DFT results

| Compound | Space group | Method | Result |
|---|---|---|---|
| Bi2PTe3IBr2 | No. 8 | r2SCAN with spin-orbit coupling | spin splitting at the top of the valence band with the r2SCAN meta-GGA 160 meV; linear spin-splitting coefficient at the valence band maximum (r2SCAN) 2.03 eV Å; r2SCAN Rashba fraction of the VBM spin texture 99 %; uniaxial share of the spin texture around the valence band maximum, calculated with r2SCAN 60 %; overall uniaxial spin fraction at the valence band maximum in r²SCAN 58 % |
| W4Sc3CoY4O24 | No. 1 | r2SCAN with spin-orbit coupling | spin splitting at the top of the valence band with the r2SCAN meta-GGA 18 meV; linear spin-splitting coefficient at the valence band maximum (r2SCAN) 0.08 eV Å; r2SCAN Rashba fraction of the VBM spin texture 12 %; uniaxial share of the spin texture around the valence band maximum, calculated with r2SCAN 90 %; overall uniaxial spin fraction at the valence band maximum in r²SCAN 90 % |
| CdHgTe2 | No. 122 | r2SCAN with spin-orbit coupling | spin splitting at the top of the valence band with the r2SCAN meta-GGA 4 meV; r²SCAN spin-splitting energy ΔE at the CBM 0.000 meV; coefficient of the k-linear term in the conduction-band-edge spin splitting calculated with r2SCAN 0.46 eV Å; relative weight of the Rashba component in the r2SCAN conduction-band-edge spin texture 0.00 %; single-axis share of the spin texture at the conduction band minimum in r²SCAN 50 % |
| WGa4O6Se2 | No. 6 | r2SCAN with spin-orbit coupling | spin splitting at the top of the valence band with the r2SCAN meta-GGA 444 meV; r²SCAN spin-splitting energy ΔE at the CBM 197 meV; valley splitting at the valence band maximum (r2SCAN) 444 meV |
| NaMgScTeSe2 | R3m | r2SCAN with spin-orbit coupling | spin splitting at the top of the valence band with the r2SCAN meta-GGA 0.000 meV; linear spin-splitting coefficient at the valence band maximum (r2SCAN) 0.00 eV Å; r2SCAN Rashba fraction of the VBM spin texture 0.00 %; r²SCAN spin-splitting energy ΔE at the CBM 0.000 meV; coefficient of the k-linear term in the conduction-band-edge spin splitting calculated with r2SCAN 0.07 eV Å |
| Bi2Sb2C3H6Te5Cl2 | P1 | r2SCAN with spin-orbit coupling | spin splitting at the top of the valence band with the r2SCAN meta-GGA 145 meV; linear spin-splitting coefficient at the valence band maximum (r2SCAN) 1.78 eV Å; r2SCAN Rashba fraction of the VBM spin texture 99 %; uniaxial share of the spin texture around the valence band maximum, calculated with r2SCAN 58 %; overall uniaxial spin fraction at the valence band maximum in r²SCAN 56 % |
| Rh6VO24P5 | No. 38 | r2SCAN with spin-orbit coupling | spin splitting at the top of the valence band with the r2SCAN meta-GGA 2 meV; linear spin-splitting coefficient at the valence band maximum (r2SCAN) 0.06 eV Å; r2SCAN Rashba fraction of the VBM spin texture 63 %; uniaxial share of the spin texture around the valence band maximum, calculated with r2SCAN 98 %; overall uniaxial spin fraction at the valence band maximum in r²SCAN 98 % |
| CdZnI4 | I41cd | r2SCAN with spin-orbit coupling | spin splitting at the top of the valence band with the r2SCAN meta-GGA 0.000 meV; linear spin-splitting coefficient at the valence band maximum (r2SCAN) 0.01 eV Å; r2SCAN Rashba fraction of the VBM spin texture 0.00 %; r²SCAN spin-splitting energy ΔE at the CBM 0.000 meV; coefficient of the k-linear term in the conduction-band-edge spin splitting calculated with r2SCAN 0.06 eV Å |
| Be3CdTe4 | No. 115 | r2SCAN with spin-orbit coupling | spin splitting at the top of the valence band with the r2SCAN meta-GGA 0.000 meV; linear spin-splitting coefficient at the valence band maximum (r2SCAN) 0.11 eV Å; r2SCAN Rashba fraction of the VBM spin texture 0.00 %; r²SCAN spin-splitting energy ΔE at the CBM 0.000 meV; coefficient of the k-linear term in the conduction-band-edge spin splitting calculated with r2SCAN 0.17 eV Å |
| Cu3Na3SeS2 | No. 63 | r2SCAN with spin-orbit coupling | spin splitting at the top of the valence band with the r2SCAN meta-GGA 0.000 meV; linear spin-splitting coefficient at the valence band maximum (r2SCAN) 0.00 eV Å; r2SCAN Rashba fraction of the VBM spin texture 0.00 %; r²SCAN spin-splitting energy ΔE at the CBM 0.000 meV; coefficient of the k-linear term in the conduction-band-edge spin splitting calculated with r2SCAN 0.00 eV Å |